formula & space group & case & theory & remark & result \\
\hline
orthorhombic HfN₃TiZr & Imm2 & carbon-on-nitrogen substitution (site 1 of 3), 6.67% C & r2SCAN & - & DOS near EF (about ±0.4 eV) 0.358 states/eV per atom \\
monoclinic AuIn₂Ni & C2/m & - & r2SCAN & - & DOS near EF (about ±0.4 eV) 0.395 states/eV per atom \\
tetragonal NbO₄Zr & P4̄m2 & tantalum-on-zirconium substitution, 1 in 4 & PBEsol & - & DOS near EF (about ±0.4 eV) 0.647 states/eV per atom \\
trigonal C₃GeSi₃Sn & P3m1 & neutral silicon-site vacancy (next to 3 C), 32-atom cell & LDA & - & DOS near EF (about ±0.4 eV) 0.096 states/eV per atom \\
ThAu2Al2 & Cmme & Cd substituting for Au (5-fold site), 1 in 12 & AM05 & - & DOS near EF (about ±0.4 eV) 0.407 states/eV per atom \\
delafossite CoO₂Pt & - & neutral oxygen-site vacancy, 28-atom cell & PBE & - & DOS near EF (about ±0.4 eV) 0.324 states/eV per atom \\
PdPt3GeSi3 & Pm & - & r2SCAN & doubtful: the average over energy may be far from the value at the Fermi level itself, and can even change the other way & DOS near EF (about ±0.4 eV) 0.248 states/eV per atom \\
CuSrH3 & Pm-3m & - & LDA & doubtful & DOS near EF (about ±0.4 eV) 0.047 states/eV per atom \\
monoclinic ordered PtS₀.₅Se₁.₂₅Te₀.₂₅ & Cm & arsenic-on-sulfur substitution (site 1 of 2), 25% As & PBE & doubtful: the average over energy may be far from the value at the Fermi level itself, and can even change the other way & DOS near EF (about ±0.4 eV) 0.249 states/eV per atom \\
monoclinic ordered PtSSe₀.₆Te₀.₄ & Cm & bismuth-on-platinum substitution (next to 1 S, 3 Se and 2 Te), 10% Bi & PBE+D3(BJ) & - & DOS near EF (about ±0.4 eV) 0.266 states/eV per atom \\
rhombohedral Al₃CuNiPt & R3m & iron-on-nickel substitution, 1 in 4 & r2SCAN+rVV10 & - & DOS near EF (about ±0.4 eV) 0.457 states/eV per atom; spin polarization around the Fermi energy -11.24 %; total spin magnetic moment of the cell 3.673 μ_B; maximum local spin moment 3.178 μ_B \\
LaNi2As2 & Cmme & - & MS2 & - & DOS near EF (about ±0.4 eV) 0.461 states/eV per atom \\
alpha-Ti & P63/mmc & - & r2SCAN+rVV10 & - & DOS near EF (about ±0.4 eV) 1.070 states/eV per atom \\
tetragonal La₂Sb & I4/mmm & bismuth-on-antimony substitution, 1 in 10 & PBEsol & - & DOS near EF (about ±0.4 eV) 1.168 states/eV per atom \\
hexagonal HfMoN₂ & P6̄m2 & neutral hafnium-site vacancy, 32-atom cell & PBEsol & - & DOS near EF (about ±0.4 eV) 0.489 states/eV per atom \\
Ti4Si3Ge & P2/m & - & LDA & - & DOS near EF (about ±0.4 eV) 0.577 states/eV per atom \\